First-principles data

LDA run on β-quartz silica finished: energy relative to the C2/c structure = 12.86 meV/atom
MACE-MPA-0 (machine-learned potential) run on YInN2 in C2/m, +2% uniaxial strain along [100] finished: energy relative to the unstrained cell = 4.351 meV/atom, uniaxial stress, positive in tension = 4.957 GPa
PBEsol run on HfMoC in P3m1, no. 156 finished: density of states within about 0.2 eV of the Fermi level = 0.666 states/eV per atom, mean Fermi velocity = 2.135 10⁵ m/s
PBE run on In₂NP in P3m1, no. 156 finished: density of states within about 0.2 eV of the Fermi level = 0.122 states/eV per atom
PBE+U run on monoclinic Li₂MnO₃, uniaxially strained by -1.6% along [010] (remark: doubtful) finished: hole mass (harmonic mean over directions) = 1.932 m_e
PBE run on MgGeZn4O6 in P3m1 finished: mean electron effective mass = 0.23 electron masses
PBEsol run on CaH₂O₂, two-dimensional structure finished: electron affinity = 1.12 eV
r²SCAN+rVV10 run on TaGe in F-43m, no. 216 finished: volume = 24.5 Å³ per atom